Calculated properties

| compound | space group | case | method | remark | result |
|---|---|---|---|---|---|
| Ge5Si6Sn5 | P3m1 | In replacing Ge (site 5 of 5), 1 in 15 | r2SCAN+D3(BJ) | - | energy of substitution 0.14 eV |
| (100)-oriented As2InRbZn surface | C2/m | 20.2 Å film | HISS | - | electron affinity 3.02 eV |
| Ge4NbTa2Ti3 | Amm2 | - | r2SCAN meta-GGA | - | enthalpy of formation -0.62 eV atom⁻¹ |
| (100)-oriented Mo6Nb2W surface | C2/m | 12.1 Å film | HSEsol | doubtful: it includes the strain energy of another functional's geometry | specific surface energy 3.58 J/m^2 |
| BaAuSn3 | I4mm | - | HSE06 hybrid DFT | - | density of states within about 0.4 eV of the Fermi energy 0.251 states/eV per atom |
| AlMoRu | I4mm | Hg replacing Al, 1 in 9 | GGA-PBEsol | - | density of states within about 0.4 eV of the Fermi energy 0.543 states/eV per atom |
| MoS8SnW2 | Pmm2 | Ta replacing W (site 1 of 2), 1 in 4 | r2SCAN+D3(BJ) | - | density of states within about 0.4 eV of the Fermi energy 0.271 states/eV per atom |
| AlCaPt2Si | P4/nmm | - | PET-OMat-S (machine-learned potential) | - | lowest ω_opt(Γ) (< 0 if imaginary) 54.52 cm⁻¹ |
| Mg2VI6 | C2/m | - | rVV10 | - | CBM effective mass 1.96 mₑ |
| GeSi10Sn | Pmm2 | - | HSE06 hybrid DFT | - | computed widest band gap in the vicinity of the Fermi level 0.800 eV; computed E_LUMO − E_HOMO 0.800 eV |
| Ti3Te2 | I4/mmm | - | vdW-DF-cx | doubtful: it includes the strain energy of another functional's geometry | enthalpy of formation -0.58 eV atom⁻¹ |
| Ca3Ni7Si2 | R-3m | - | MACE-MPA-0 (machine-learned potential) | - | bulk modulus K 88 GPa |
| WMoSi2C4 | P3m1 | (11-20) surface, 4.6 Å film | r2SCAN meta-GGA | - | ionization potential (IP) 4.89 eV |
| TlAsTe2 | R3m | (11-20) surface, 10.4 Å film | PET-OMat-S (machine-learned potential) | - | specific surface energy 0.17 J/m^2 |
| C4HfZr4 | I4/m | neutral vacancy on the C sublattice, 36-atom cell, from the pure elements | HSE06 hybrid DFT | doubtful: it includes the strain energy of another functional's geometry | E_f 2.14 eV |
| (110)-oriented FrGaSSe surface | P-1 | 10.6 Å film | r2SCAN meta-GGA | - | ionization potential (IP) 5.19 eV |
| (100)-oriented InSY3 surface | Cmcm | 5.8 Å film | HISS | - | density of states within about 0.2 eV of the Fermi energy 0.667 states/eV per atom |
| Cu3Ga4InY2 | P-4m2 | - | r2SCAN+SOC | - | density of states within about 0.4 eV of the Fermi energy 0.339 states/eV per atom |
| Al2SnZn3Zr2 | F222 | - | DFT-LDA | - | density of states within about 0.4 eV of the Fermi energy 0.265 states/eV per atom |
| SrCuGe2 | P21/m | - | HSE12s | - | density of states within about 0.4 eV of the Fermi energy 0.276 states/eV per atom |
| HfPt4Se9Te | P3m1 | neutral vacancy on the Se sublattice (site 6 of 9), 45-atom cell | HSE06+D3(BJ) | - | density of states within about 0.4 eV of the Fermi energy 0.172 states/eV per atom |
| Cu7In | Fm-3m | Li replacing Cu (next to 10 Cu and 2 In), 1 in 28 | r2SCAN meta-GGA | - | energy of substitution -0.28 eV |
| (100)-oriented Al4IrNi2Pt surface | I4mm | 6.1 Å film | GGA-PBEsol | - | specific surface energy 1.81 J/m^2 |
| CsBH4 | F-43m | (001) surface, 3.6 Å film | r2SCAN meta-GGA | - | computed lowest direct bandgap 6.008 eV |
| Mo2S7SeV2 | P1 | Br replacing S (site 1 of 7), 1 in 14 | PET-OMat-S (machine-learned potential) | doubtful: it includes the strain energy of another functional's geometry | energy of substitution 0.06 eV |
| rock-salt indium arsenide | - | - | DFT-LDA | doubtful | density of states within about 0.4 eV of the Fermi energy 0.558 states/eV per atom |
| scandium digermanide | C2/c | - | GGA-PBEsol | - | density of states within about 0.4 eV of the Fermi energy 0.404 states/eV per atom |
| Ba2SeSr2Te3 | Cmmm | - | DFT-LDA | doubtful | CBM effective mass 0.37 mₑ |
| Al2AsGa6P4Sb3 | Cm | - | HSE06 hybrid DFT | - | average distance d_avg from Sb to the 4 nearest atoms 2.601 Å; average distance d_avg from As to the 4 nearest atoms 2.484 Å |
| GeRu5Sc6 | Immm | - | GGA-PBEsol | - | density of states within about 0.4 eV of the Fermi energy 0.453 states/eV per atom; polycrystalline shear modulus in the Voigt-Reuss-Hill approximation 66.18 GPa; E_VRH 172.6 GPa; ν_VRH 0.304; aggregate compressional wave velocity VP 5.695 km s⁻¹; transverse acoustic velocity vT in polycrystalline form 3.020 km s⁻¹ |
| Pb2SeTe | Pmm2 | neutral Te self-interstitial, 32-atom cell, from the pure elements | HSE06 hybrid DFT | doubtful: it includes the strain energy of another functional's geometry | E_f 1.38 eV |
| Pd2In | Pnma | (010) surface, 10.4 Å film | PET-MAD-S 1.6 (machine-learned potential) | - | specific surface energy 1.35 J/m^2 |